Calculated properties

Within r2SCAN+rVV10, ThNi₂(101̄0) (P6/mmm)/ZnSb₂O₆(101) (P4₂/mnm) (remark: this method failed a lab check: work of separation) is found to have a work per unit area to separate the interface into two free surfaces of 3.89 J m⁻².
Within r2SCAN+rVV10, Mo(110) (Im3̄m)/YF₃(010) (Pnma) (remark: this method failed a lab check: work of separation) is found to have a work per unit area to separate the interface into two free surfaces of 0.81 J m⁻².
Within r2SCAN+rVV10, Hf(0001) bonded to anti-rutile-structured Ti₂N(110) is found to have a reversible work per unit area to separate the interface into two free surfaces of 3.57 J m⁻², a W_ad (capped at 2γ_metal) of 3.57 J m⁻², a wetting angle θ of 50 ° and an interfacial separation of 1.75 angstrom.
Within r2SCAN+rVV10, ZrGe₂(010) (Cmcm)/Ag₂ZnSnS₄(001) (I4̄2m) (remark: this method failed a lab check: work of separation) is found to have a work per unit area to separate the interface into two free surfaces of 1.50 J m⁻².
Within r2SCAN+rVV10, Cmcm LaRh(010) on P21/c MoO2(010) is found to have a work per unit area to separate the interface into two free surfaces of 1.84 J m⁻², a shortest nearest-neighbor distance across the interface of 2.10 angstrom and a work function of the film minus that of the substrate of -3.31 eV.
Within r2SCAN+rVV10, Ag₂SiS₃(101̄) (P2₁/c)/SnS₂(0001) (P3̄m1) is found to have a work per unit area to separate the interface into two free surfaces of 0.24 J m⁻², a shortest nearest-neighbor distance across the interface of 2.54 angstrom and an interface dipole potential step ΔV of 0.29 eV.
Sn(110) (I4₁/amd)/GdVO₄(110) (I4₁/amd) was studied in r2SCAN+rVV10 (remark: this method failed a lab check: work of separation), where its work per unit area to separate the interface into two free surfaces equals 0.46 J m⁻².
ScAl₃N₄(010) (Cm) [wurtzite (11-20)]/Bi₂O₂Te(112) (I4/mmm) was studied in r2SCAN+rVV10, where its work per unit area to separate the interface into two free surfaces equals 0.91 J m⁻², its shortest nearest-neighbor distance across the interface equals 1.78 angstrom and its interface dipole potential step ΔV equals -0.24 eV.
Mo(110) bonded to B-type pentoxide-structured Nb₂O₅(100) was studied in r2SCAN+rVV10 (remark: this method failed a lab check: a work of adhesion's change between two substrates), where its reversible work per unit area to separate the interface into two free surfaces equals 2.13 J m⁻², its W_ad (capped at 2γ_metal) equals 2.13 J m⁻² and its wetting angle θ equals 112 °.
P63/mmc Mo2GaC(0001) on P-4m2 AlGaAs2(112) [zincblende (110)] was studied in r2SCAN+rVV10 (remark: this method failed a lab check: work of separation), where its work per unit area to separate the interface into two free surfaces equals 2.99 J m⁻².
MgNb₂O₆(100) (Pbcn)/HfO₂(011) (Pbca) was studied in r2SCAN+rVV10, where its work per unit area to separate the interface into two free surfaces equals 2.29 J m⁻², its shortest nearest-neighbor distance across the interface equals 1.95 angstrom and its interface dipole potential step ΔV equals -1.52 eV.
CdSe(112̄0) (P6₃mc)/SrCN₂(112̄0) (R3̄m) was studied in r2SCAN+rVV10, where its work per unit area to separate the interface into two free surfaces equals 0.63 J m⁻², its shortest nearest-neighbor distance across the interface equals 2.27 angstrom and its interface dipole potential step ΔV equals 1.38 eV.
In(101) bonded to C40-structured TaSi₂(0001) was studied in r2SCAN+rVV10, where its reversible work per unit area to separate the interface into two free surfaces equals 2.00 J m⁻², its W_ad (capped at 2γ_metal) equals 1.03 J m⁻², its wetting angle θ equals 0 ° and its interfacial separation equals 2.37 angstrom.
Within r2SCAN+rVV10, GaP(100) (F4̄3m)/GaN(112̄0) (P6₃mc) is found to have a work per unit area to separate the interface into two free surfaces of 1.81 J m⁻², a shortest nearest-neighbor distance across the interface of 1.92 angstrom and an interface dipole potential step ΔV of -0.55 eV.
Within r2SCAN+rVV10, Ir(111) on LaGaO3(100) (orthorhombic perovskite structure) (remark: this method failed a lab check: a work of adhesion's change between two substrates) is found to have a reversible work per unit area to separate the interface into two free surfaces of 1.46 J m⁻², a W_ad (capped at 2γ_metal) of 1.46 J m⁻² and a wetting angle θ of 120 °.
Au(111) bonded to B-type pentoxide-structured Ta₂O₅(111) was studied in r2SCAN+rVV10 (remark: this method failed a lab check: a work of adhesion's change between two substrates), where its reversible work per unit area to separate the interface into two free surfaces equals 0.53 J m⁻², its W_ad (capped at 2γ_metal) equals 0.53 J m⁻² and its wetting angle θ equals 124 °.